Calculated properties

formula; symmetry; case; functional; remark; result
Sn in place of one Ni atom 3.4 Å below the ferromagnetic Ni(100) surface; -; -; RPBE on rescaled rev-vdW-DF2 geometries; the same calculation in rev-vdW-DF2 missed its lab check on pure metals; "E_sub(Sn_Ni), references solid α-Sn and FM solid Ni -0.04 eV; solute segregation energy (zero at the corresponding site 5.2 Å deep, negative where this site is more stable) 0.01 eV"
dissociation of adsorbed AlHBr2 into AlBr2* and H* on Al-terminated ZrAl3(110) (D0₂₃ structure); -; -; rev-vdW-DF2; this method puts whole depositions too far uphill; ΔE_rxn (species adsorbed separately) 0.14 eV
wurtzite GaN with Ca on 25% of the cation sites and Nb on 12.5% of the cation sites; -; stress-free, one quasi-random Ga30Ca12Nb6N48 cell; DFT (r2SCAN); "not checked against measurements; functionals disagree widely"; kt2 (electromechanical coupling) 0.0 %
the aqueous cleavage of the Si-O bond of SiF3-OSiH3 (a cluster model of SiO2) by water (helped by H3PO4); -; 3 further explicit waters, etchant at 1 mol/L, associative path; DLPNO-CCSD(T)/CBS//B3LYP-D4 plus ωB97M-V/SMD solvation; this method missed its lab check; ΔG_PC relative to isolated reactants (T = 25 °C) 34.1 kJ/mol
monoclinic ZrO2; P2_1/c; pair made of substitutional Ga on the Zr site and substitutional Al on the Zr site, charge -2, atom: Ga with 5 O at 1.92 to 2.06 Å, part of the defect; HSE06 ΔSCF on r2SCAN geometries; such values missed their lab check, which had only other elements; Ga 2p core-level shift with respect to Ga_Zr in the -1 charge state -0.13 eV
indium gallium oxide (amorphous, 2 In per 1 Ga); -; "O atom (bonded to 3 In and 1 Ga; to 2 In and 1 Ga without the defect; 3.05 Å from the defect) at an O vacancy holding two H (charge +2; as one H on metal and a hydroxyl; the missing O was bonded to 2 In and 2 Ga; nearest metals Ga at 1.8 Å, Ga at 1.9 Å, In at 2.7 Å, In at 3.2 Å and Ga at 3.5 Å)"; DFT (r2SCAN); "not checked against measurements; a learned potential made the glass; includes a lasting rearrangement of the glass; without the cell's charged background, about 0.2 eV higher per unit of positive charge; with the core hole its sign may differ"; "ΔE_B(O 1s, initial state) with respect to the pristine-film O average 0.68 eV; initial-state O 1s core-level binding energy shift relative to the same atom in the defect-free structure 0.25 eV"
AlN (P63mc) with Te on 1.39% of the N sites (6.7×10²⁰ cm⁻³); -; periodic array of neutral dopants, at the undoped r2SCAN lattice, site symmetry m, no spin-orbit coupling; DFT (r2SCAN); "not checked against measurements; one dopant per cell can't show mixed charge states"; number of mobile carriers per dopant in the bands of the host 0.00
gallium zinc oxide (amorphous, 1 Ga per 1 Zn); -; "Ga atom (bonded to 6 O; to 5 O without the defect; 2.49 Å from the defect) at interstitial H (charge -1; as a hydroxyl; nearest metals Zn at 2.2 Å, Zn at 2.3 Å, Ga at 2.4 Å, Ga at 2.5 Å and Zn at 2.6 Å)"; DFT (r2SCAN); "such values missed their lab check; a learned potential made the glass; metals trap two of the electrons; includes a lasting rearrangement of the glass"; "⁷¹Ga quadrupolar coupling constant C_Q -17.7 MHz; asymmetry parameter of the nuclear quadrupole interaction 0.74"
H-precovered InN(0001); -; "reaction NH3(g) + H* → NH2* + H2(g) (exchange with a surface group; the molecule's H atom bonds to the surface group's H atom, and the rest of the molecule stays on the surface) at a surface In atom, 75% H coverage of the top-layer atoms, lateral cell area 1.30 nm²"; RPBE//r2SCAN+rVV10; not checked against measurements; "adsorption energy before reaction (negative if bound) -0.98 eV; net reaction energy including product desorption, from separated reactants to separated products -0.14 eV; pre-desorption reaction energy, from separated reactants to adsorbed products -0.06 eV; desorption energy of the gaseous product -0.08 eV"
GaN(10-10) surface with one terminal Ga-F bond per top-layer Ga and one terminal N-H bond per top-layer N; -; etch step *GaF + *NH + HF(g) → *GaF-F + *NH-H (HF splitting its H-F bond over GaF and NH), 0.99 nm² surface cell; r2SCAN+rVV10; -; "highest occupied level of the slab relative to the vacuum level before reaction -8.09 eV; lowest unoccupied level of the slab relative to the vacuum level before reaction -5.20 eV; transition-state shift in the cell's outward dipole moment, referenced to the surface before the step -0.08 e Å"
amorphous InGaZnO4 cooled from the melt at 3 K/ps; -; "O atom (neighbours Ga at 1.82 Å (which has 4 O), Zn at 2.04 Å (4 O), In at 2.15 Å (5 O); 4.0 Å from the defect) at an O vacancy (charge 0; the missing O was bonded to 2 In and 1 Zn; nearest metals Zn at 1.6 Å, In at 1.9 Å, In at 1.9 Å, Ga at 3.3 Å and Zn at 3.6 Å), spectrum broadened by 1 eV, photon energies calibrated using the experimental ZnO peak"; r2SCAN with a full core hole; "such values missed their lab check; a learned potential made the glass"; "O K-edge absorption onset at a cross section of 0.25 Mb 532.00 eV; O K-edge XAS intensity-weighted average energy (IWAE, 528–548 eV) 538.37 eV; position of the only O K-edge absorption peak 535.3 eV"
cubic BAs; -; pair made of a vacant B site and substitutional Si on the B site, most favourable atomic arrangement for each defect charge; DD-r2SCAN; not checked against measurements; "lowest principal elastic dipole moment at charge -1 and E_F = E_v (positive sign: defect expands the lattice) 2.9 eV; middle eigenvalue of the elastic dipole tensor, charge state -1, E_F at the valence band maximum (positive for lattice expansion) 12.8 eV; largest principal value of the elastic dipole tensor in charge state -1 with the Fermi level at the VBM (positive for lattice expansion) 14.5 eV"
bare CoSi2(111), ending in a Si-Co-Si trilayer; -; ordered monolayer of the carboxylic acid C9H18O2 (R-COOH → RCOO* + ½ H2, R = octyl), 3.28 molecules/nm², 2 per cell; rev-vdW-DF2; "this kind of calculation missed its lab check; such tilts were far too large"; tail tilt ⟨θ⟩ from the surface normal 55 °
AlN; P6_3mc; substitutional Ge on the Al site at a mixed-type threading dislocation with b = a + c, slip vector 1/3⟨11-23⟩, slip plane (1-100), line sense [0001], minimum-energy core found, single defect in a cell 10.0 Å long along the line; DFT (r2SCAN); -; "shortest interatomic distance to Ge at the core in charge state +1 1.84 Å; q_Löwdin(Ge) at the dislocation core, defect charge q = +1 1.25 e; distance of the lowest-energy site from the dislocation core centre, charge state +1 2.5 Å; excess Voronoi volume, in the undecorated dislocation core, of the lowest-energy site for defect charge +1 1.9 %"
gas-phase dissociative ionization e⁻ + Ti(NMe2)2(OH) → Ti(NMe2)(OH) + NMe2⁺ (rearranged) + 2 e⁻; -; -; r2SCAN-D4//ωB97X-D3(BJ); not checked against measurements; thermodynamic threshold energy at 0 K 9.45 eV
2×1-reconstructed clean Ge(001); -; "reaction SnH4(g) → SnH3* + H* (dissociative adsorption; SnH3 goes to the Ge atom and H to the Sn atom) at neighbouring atoms of two dimers in one row (bare Ge and bare Sn), 2.56 nm² surface cell"; HSE06-D3(BJ)//r2SCAN+rVV10; "r2SCAN+rVV10 missed its lab check on barriers; a barrierless path may exist; a lower path may exist; may be too high, as neighbouring dimers tilt alike at a saddle"; "activation barrier relative to the adsorbed state 0.81 eV; transition-state energy relative to the separated reactants 0.20 eV; E_a,rev 0.30 eV"